the gas-phase reaction TaCl5(NH3) → TaCl5 + NH3 was studied in a collision-limit estimate on r²SCAN-D4//PBE0-D3(BJ) (remark: not checked against measurements), where its log₁₀ of the upper-bound high-pressure-limit rate coefficient in s⁻¹ at 200 °C equals 5.1, its log₁₀ of the upper-bound high-pressure-limit rate coefficient in s⁻¹ at 300 °C equals 7.2 and its log₁₀ of the upper-bound high-pressure-limit rate coefficient in s⁻¹ at 400 °C equals 8.6. the gas-phase reaction InMe2(SiCl3) → InMe2 + SiCl3 was studied in a collision-limit estimate on CCSD(T)//PBE0-D3(BJ) (remark: not checked against measurements), where its log₁₀ of the upper-bound high-pressure-limit rate coefficient in s⁻¹ at 200 °C equals -11.3, its log₁₀ of the upper-bound high-pressure-limit rate coefficient in s⁻¹ at 300 °C equals -6.0 and its log₁₀ of the upper-bound high-pressure-limit rate coefficient in s⁻¹ at 400 °C equals -2.2. Within a collision-limit estimate on r²SCAN-D4//PBE0-D3(BJ), the gas-phase reaction Cu(hfac)(PF3) → Cu(hfac) + PF3 (hfac: hexafluoroacetylacetonato) (remark: not checked against measurements) is found to have a log₁₀ of the upper-bound high-pressure-limit rate coefficient in s⁻¹ at 200 °C of -1.0 and a log₁₀ of the upper-bound high-pressure-limit rate coefficient in s⁻¹ at 300 °C of 2.4. the gas-phase reaction Pt(CO)3(PH3) → Pt(CO)2(PH3) + CO was studied in a collision-limit estimate on CCSD(T)//PBE0-D3(BJ) (remark: not checked against measurements), where its log₁₀ of the upper-bound high-pressure-limit rate coefficient in s⁻¹ at 200 °C equals 12.5. Within a collision-limit estimate on CCSD(T)//PBE0-D3(BJ), the gas-phase reaction RuCl4 → RuCl3 + Cl (remark: not checked against measurements; a ground state's spin is unsure; the program warned about an electronic state) is found to have a log₁₀ of the upper-bound high-pressure-limit rate coefficient in s⁻¹ at 200 °C of -7.2, a log₁₀ of the upper-bound high-pressure-limit rate coefficient in s⁻¹ at 300 °C of -2.8 and a log₁₀ of the upper-bound high-pressure-limit rate coefficient in s⁻¹ at 400 °C of 0.3. Within a collision-limit estimate on CCSD(T)//PBE0-D3(BJ), the gas-phase reaction VCl3(NHMe) → VCl3 + NHMe (remark: not checked against measurements; the program warned about an electronic state) is found to have a log₁₀ of the upper-bound high-pressure-limit rate coefficient in s⁻¹ at 200 °C of -13.9, a log₁₀ of the upper-bound high-pressure-limit rate coefficient in s⁻¹ at 300 °C of -8.1 and a log₁₀ of the upper-bound high-pressure-limit rate coefficient in s⁻¹ at 400 °C of -4.1. Within a collision-limit estimate on PBE0-D3(BJ), the gas-phase reaction [InMe2(OiPr)]2 → 2 InMe2(OiPr) (remark: not checked against measurements) is found to have a log₁₀ of the upper-bound high-pressure-limit rate coefficient in s⁻¹ at 200 °C of -1.2 and a log₁₀ of the upper-bound high-pressure-limit rate coefficient in s⁻¹ at 300 °C of 2.7. Within a collision-limit estimate on CCSD(T)//PBE0-D3(BJ), the gas-phase reaction VPhCl3 → VCl3 + Ph (remark: not checked against measurements; the program warned about an electronic state) is found to have a log₁₀ of the upper-bound high-pressure-limit rate coefficient in s⁻¹ at 200 °C of -6.4, a log₁₀ of the upper-bound high-pressure-limit rate coefficient in s⁻¹ at 300 °C of -2.0 and a log₁₀ of the upper-bound high-pressure-limit rate coefficient in s⁻¹ at 400 °C of 1.2.